Computed values

Within LAK on r2SCAN geometries, an O atom (bonded to 4 In; 3.06 Å from the defect) at an O vacancy holding one H (charge -1; as H on metal; the missing O was bonded to 4 In; nearest metals In at 1.9 Å, In at 2.0 Å, In at 2.3 Å, In at 2.9 Å and Zn at 3.7 Å) in amorphous indium-zinc oxide (5:1 In:Zn) (remark: such values missed their lab check; a learned potential made the glass; it may ionize in a larger cell; metals trap two of the electrons, and in HSE06 such forms are almost never as stable as charge +1) is found to have a ¹⁷O quadrupole coupling C_Q (eQV_zz/h) of 2.25 MHz. Within r2SCAN+rVV10, a neutral Zn atom on Ga's site in H-precovered GaN(000$\bar{1}$) (3/4 ML H, 1.05 nm² supercell) (remark: the polar slab has an unscreened field) is found to have an avg. Zn-host bond length (Zn in atomic layer 2) of 1.99 angstrom, a mean length of the Zn atom's bonds to the host in the fourth atomic layer of 2.01 angstrom and a mean distance from zinc in the sixth atomic layer to its bonded host neighbours of 2.01 angstrom. One impact of a neutral 25 eV H atom on clean α-quartz SiO$_{2}$(0001) closed with siloxane bridges (incident along the normal, aimed at a point 0.1 Å from the highest Si atom, on a line that passes 1.57 Å from O at the top and 1.51 Å from O 0.1 Å below the top, slab at 0 K, depths below the host's highest atom, negative above it) was studied in r2SCAN molecular dynamics (remark: the pseudopotentials make the closest collision's repulsion too low; one trajectory, not a mean), where its change in potential energy ΔU at t = 0.1 fs equals -0.02 eV, its change in potential energy ΔU at t = 1 fs equals 0.09 eV, its change in potential energy ΔU at t = 2 fs equals 0.71 eV, its change in potential energy ΔU at t = 2.9 fs equals 4.17 eV, its change in potential energy ΔU at t = 4.1 fs equals 23.68 eV and its change in potential energy ΔU at t = 4.6 fs equals 12.91 eV. a single Br atom interacting with a perfect free-standing monolayer of 1H-WS$_{2}$ was studied in rev-vdW-DF2 on r2SCAN+rVV10 geometries (remark: r2SCAN+rVV10 missed the one such barrier measured; bonds of the sheet break open; new bonds form within the sheet; the atom probably desorbs more easily than it passes; partly strain, at r2SCAN+rVV10's lattice constant), where its permeation barrier across the sheet relative to the landing site equals 9.37 eV. The Au–Na complex (Au$_{Si}$–Na$_{i}$) in diamond cubic Si (charge +1, spin 1/2, about Cs symmetry, nucleus: Au with 4 Si at 2.42 to 2.49 Å and 1 Na at 2.68 Å, part of the defect, 2.42 Å from the atom with the most spin) was studied in r2SCAN on HSE06 geometries (remark: transition-metal guests' couplings missed their lab check; the ground state is unsure), where its ¹⁹⁷Au Fermi contact term a$_{iso}$ equals -38.7 MHz and its ¹⁹⁷Au anisotropic hyperfine coupling b (A$_{∥}$ = a + 2b) equals 16.0 MHz. Within optB88-vdW on rev-vdW-DF2 geometries, an ordered monolayer of the amine C6H7N (R-NH2 → RNH2*, R = phenyl) on clean Ni(111) single-crystal surface (Γ = 4.81 molecules nm⁻², 2/cell) (remark: not checked against measurements) is found to have an energy change per molecule on reaction of the gas with the uncoated surface (negative if energy is released) of -1.01 eV. Ti(C$_{6}$H$_{6}$)$_{2}$(NH$_{3}$)(ads) → Ti(C$_{6}$H$_{6}$)(NH$_{3}$)(ads) + C$_{6}$H$_{6}$(ads) on mixed-terminated (N/Ti) TiN(100) was studied in optB88-vdW//rev-vdW-DF2 (remark: the same calculation in rev-vdW-DF2 missed its lab check; the path may rise further; only an estimate, as no saddle converged), where its activation energy from the adsorbed reactant equals 0.83 eV. The reaction N (adatom) + As (top layer) → N (top layer) + As (adatom) (incorporation of an adatom) on clean AlAs (110) (cell cross-section 1.36 nm² parallel to the surface) was studied in r2SCAN+rVV10 (remark: not checked against measurements; includes a rearrangement of the surface), where its E$_{incorp}$ (negative if energetically favourable) equals -1.48 eV. Within PBEsol ΔSCF on r2SCAN+rVV10 geometries, an N atom (in C2H6N; bonded to 2 C, and to 2 Zn of the surface) of the adsorbed product of the step ZrCp(NMe2)3 → Zr(C5H5)(NMe2)2* + NMe2* on clean (10$\bar{1}$0) surface of wurtzite ZnO (adsorbed at an areal density of 0.75/nm²) (remark: not checked against measurements; the product may have lower forms) is found to have a N 1s CLS relative to gas-phase ZrCp(NMe2)3 reference (N bonded to 2 C and Zr, mean over 3 atoms) of 0.08 eV. Within PBE0-D3(BJ)//ωB97X-D3(BJ), the gas-phase ligand exchange MoHCp(CO)3 + AlCl3 → MoCpCl(CO)3 + AlHCl2 (remark: not checked against measurements; the saddle lies below the separated products) is found to have a H(TS) − H(separated reactants) at 298 K on the singlet (S = 0) surface of 70.2 kJ/mol. An ordered monolayer of the amine C10H6F17N (R-NH2 → RNH2*, R = 1H,1H,2H,2H-perfluorodecyl) on clean Cu(100) single-crystal surface (Γ = 3.16 molecules nm⁻², 1/cell) was studied in r2SCAN+rVV10 on rev-vdW-DF2 geometries (remark: this kind of calculation missed its lab check; such changes were mostly too negative), where its work function shift ΔΦ on coating equals -0.82 eV. Within r2SCAN, ZrO$_{2}$:Tb (Pca2₁, 12.5% cation-site substitution, 3.12% of O sites vacant for charge balance) (stress-free, one Zr$_{28}$Tb$_{4}$O$_{62}$ SQS, monodomain, 1 = long axis, 3 = polarization direction with fluorite as the nonpolar reference) (remark: not checked against measurements; a more distorted form of the stress-free polar phase is lower) is found to have a piezoelectric tensor component e$_{33}$ of -0.91 C/m², a piezoelectric tensor component e$_{31}$ of -0.59 C/m², a piezoelectric tensor component e$_{32}$ of -1.18 C/m², a piezoelectric tensor component e$_{15}$ of -0.02 C/m² and a piezoelectric tensor component e$_{24}$ of 0.80 C/m². Within rev-vdW-DF2, SiH$_{3}$CH$_{3}$ on CH$_{3}$-covered, Si-terminated TaSi$_{2}$(10$\bar{1}$2) (CH$_{3}$ coverage 7.9 nm⁻²) (1.53 nm² of surface per periodic cell) (remark: the surface itself rearranges; the layer rearranges into a lower form than its reference; an adsorbed state may be short-lived) is found to have a q$_{Bader}$(ads) of -0.44 e, an adsorption-induced work function shift Δφ of 0.26 eV and a highest harmonic wavenumber of the adsorbate of 3036 cm-1. Within DLPNO-CCSD(T)/CBS//B3LYP-D4 plus ωB97M-V/SMD solvation, oxidation of the Si-H bond of Si(SiH$_{3}$)$_{2}$F-H by H$_{2}$O$_{2}$ in F⁻-containing aqueous solution, Si(SiH$_{3}$)$_{2}$F-H modelling Si (3 additional explicit water molecules, 1 M preassociated etchant, stepwise oxidation) (remark: this method missed its lab check; no saddle was found, so a constrained structure stands in for it) is found to have a Gibbs free energy of the first transition state (Si-O bond formation and H transfer) relative to the separated reactants at 25 °C of 34.4 kJ/mol. An isolated 1.19 nm thick (0001) slab of Co [P6$_{3}$/mmc, hexagonal] (6-atomic-layer slab, ordered N adsorption on the top side at 9.6 × 10¹⁴ atoms/cm², conduction along [11$\bar{2}$0] at 300 K, site-projected within atomic spheres) was studied in PBEsol, where its relative contribution of atomic layer 6 from the top to the ballistic conductance equals 17.3 %. molybdenum at the coincidence-lattice interface between Ir(111) and the N-terminated (000$\bar{1}$) face of wurtzite-structure AlN (1 solute per 0.77 nm², 4:3 surface unit cell match, twist angle 30°, AlN strain 1% and 1%) was studied in r2SCAN (remark: this method missed its lab check; an idealized interface, with no sites tried inside the AlN; the fracture surfaces are metastable), where its ΔW$_{sep}$ per solute atom (Rice-Wang), solute on the Ir fracture surface, negative for embrittlement equals -0.17 eV and its change in work of separation per area for cleavage that leaves the solute on iridium equals -0.04 J m⁻².